When LaCl [#12] is calculated with r2SCAN+D3(BJ), the cell volume per atom is 32.1 Å^3/atom.

We ran GGA-PBEsol on NbWIrO9 [P3m1] and found that its cell volume per atom is 13.8 Å^3/atom.

When Mo<sub>2</sub>W<sub>2</sub>TiC<sub>5</sub> [#156] is calculated with r²SCAN, the cell volume per atom is 10.4 Å^3/atom.

When MgLaZn2In [I-4m2] is calculated with DFT-LDA, the cell volume per atom is 21.3 Å^3/atom.

We ran r2SCAN+rVV10 on TaMoCo4 [F-43m] (remark: doubtful: a missing or small moment may come from starting with too little spin, or none) and found that its cell volume per atom is 11.9 Å^3/atom.

We ran GGA-PBEsol on Ag<sub>4</sub>MgCaSe<sub>8</sub> [#82] and found that its cell volume per atom is 22.6 Å^3/atom.

When Pd<sub>3</sub>Hf<sub>5</sub> [#123] is calculated with SevenNet-0 (machine-learned potential), the cell volume per atom is 19.3 Å^3/atom.

We ran GGA-PBEsol on ordered Sn<sub>0.5</sub>Ge<sub>0.5</sub>Te<sub>0.75</sub>Se<sub>1.25</sub> [#1] and found that its cell volume per atom is 30.6 Å^3/atom.